First-principles data

crystal  symmetry  functional  remark  energy of mixing from HfZr2Se3Te3 and HfZr2Se3S3 in the Cm structure [meV/atom]
HfZr₂Se₃TeS₂  Cm, #8  SevenNet-l3i5 (machine-learned potential)  doubtful: it includes the strain energy of another functional's geometry  1.875